Computed values

quartz (SiO2) (P3221), zirconium substitutional on silicon next to an oxygen self-interstitial, net spin moment: 2 μB for charge +2, 1 μB for charge +1
functional: HSE06
remark: it has rearranged away from the named sites
charge-state transition level (+/2+) referenced to the VBM: 0.93 eV
charge-state transition level (+/2+) under the CBM: 6.89 eV

monoclinic ZrO2, carbon substitutional on oxygen next to a silicon substitutional on zirconium, most stable configuration of each charge state
functional: DD-r2SCAN
remark: its two charges lie on unlike sites or axes; not checked against measurements
charge-state transition level (2-/2+) referenced to the VBM: 3.85 eV
dε(+2/-2)/dP, referenced to the VBM: 25 meV/GPa
pressure coefficient of EC − ε(+2/-2): -23 meV/GPa

MgO, rhenium substitutional on magnesium, net spin moment: 1 μB for charge 0, 0 μB for charge -1
functional: DD-r2SCAN
charge-state transition level (-/0) referenced to the VBM: 6.75 eV
charge-state transition level (-/0) under the CBM: 1.88 eV

sapphire (Al2O3), fluorine substitutional on oxygen next to a zinc substitutional on aluminum, most stable configuration of each charge state
functional: HSE06
remark: its two charges lie on unlike sites or axes; not checked against measurements
charge-state transition level (2-/0) referenced to the VBM: 7.53 eV
dε(0/-2)/dP, referenced to the VBM: 19 meV/GPa
pressure coefficient of EC − ε(0/-2): 32 meV/GPa

CdI2-type HfS2, gold interstitial
functional: DD-RSH-CAM
remark: a lower state may be missing; spin-orbit coupling matters here, and is left out; less sure for a partly filled d or f shell; a charge may not be stable; this method missed its lab check
charge-state transition level (+/2+) referenced to the VBM: 0.49 eV
charge-state transition level (+/2+) under the CBM: 1.58 eV

free-standing SnO monolayer with an Cl adatom
functional: HSE06
remark: the defect holds the carrier little better than the perfect sheet does; an unsure charge correction; such values missed their lab check
charge-state transition level (2-/-) referenced to the VBM: 4.44 eV
charge-state transition level (2-/-) under the CBM: -0.45 eV
(-1/-2) transition level referenced to vacuum: -1.66 eV

AlN, oxygen substitutional on nitrogen next to a titanium substitutional on aluminum, most stable configuration of each charge state
functional: r2SCAN
remark: not checked against measurements
charge-state transition level (0/+) referenced to the VBM: 3.51 eV
dε(+1/0)/dP, referenced to the VBM: 10 meV/GPa
pressure coefficient of EC − ε(+1/0): 32 meV/GPa

Ge, substitutional boron impurity next to a substitutional nitrogen impurity, net spin moment: 0 μB for charge 0, 1 μB for charge -1
functional: HSE06
remark: the pair isn't bound at some charges
charge-state transition level (-/0) referenced to the VBM: 0.60 eV
charge-state transition level (-/0) under the CBM: 0.20 eV

an extra Ni atom in amorphous Si2N2O, mean over cells' lowest sites
functional: HSE06 on r2SCAN geometries
remark: not checked against measurements; a learned potential made the glass; the guest binds to a flaw of the glass in some cells
charge-state transition level (+/2+) referenced to the VBM: 0.99 eV
charge-state transition level (0/+) referenced to the VBM: 2.22 eV

ordered Hf0.5Zr0.5O2 (Pc), tantalum substitutional on hafnium, net spin moment: 0 μB for charge -3, 1 μB for charge -4
functional: HISS
remark: the host itself traps this carrier about as well; this method missed its lab check
charge-state transition level (4-/3-) referenced to the VBM: 6.16 eV
charge-state transition level (4-/3-) under the CBM: 0.33 eV

β-Ga2O3 (C2/m), Ti on Ga's site, on the Ga site with 6 O neighbours at a mean 2.00 Å, net spin 0 μB at charge +1 and 1 μB at charge 0
functional: HISS
remark: this method missed its lab check
charge-state transition level (0/+) referenced to the VBM: 3.74 eV
charge-state transition level (0/+) under the CBM: 1.65 eV

normal spinel MgAl2O4, cerium substitutional on aluminum
functional: r2SCAN with HSE06 band edges
remark: less sure for a partly filled d or f shell; a charge may not be stable; the host's gap may be too narrow; not checked against measurements
charge-state transition level (-/0) referenced to the VBM: 7.17 eV
charge-state transition level (-/0) under the CBM: 0.02 eV

cubic SrTiO3 (Pm-3m), Ca on Sr's site
functional: r2SCAN with HSE06 band edges
remark: the carriers may be the host's own; a charge may not be stable; the host's gap is unsure; the carriers probably lie mostly on the host's atoms
charge-state transition level (0/2+) referenced to the VBM: 0.48 eV
charge-state transition level (0/2+) under the CBM: 2.85 eV

ZrSiO4 (I41/amd), selenium substitutional on oxygen
functional: G0W0 from r2SCAN + r2SCAN relaxation energies
remark: the host's gap may be too narrow; not converged with the cell's size; not checked against measurements
charge-state transition level (+/3+) referenced to the VBM: 2.43 eV
charge-state transition level (0/+) referenced to the VBM: 2.37 eV

ordered In0.75Al0.25As (P-43m), palladium interstitial, chemically ordered alloy
functional: r2SCAN+rVV10 with HSE06 band edges
remark: a lower state may be missing; spin-orbit coupling matters here, and is left out; less sure for a partly filled d or f shell
charge-state transition level (0/+) referenced to the VBM: 0.20 eV
charge-state transition level (0/+) under the CBM: 0.84 eV

monoclinic HfO2 (P21/c), C on O's site next to Sn on Hf's site, on the O site with 3 Hf neighbours at a mean 2.08 Å, net spin 2 μB at charge 0 and 1 μB at charge -1, in a metastable form at charge -1
functional: HSE06
remark: one charge is never the lowest (negative U); the spin is unsure
charge-state transition level (-/0) referenced to the VBM: 3.15 eV
charge-state transition level (-/0) under the CBM: 2.57 eV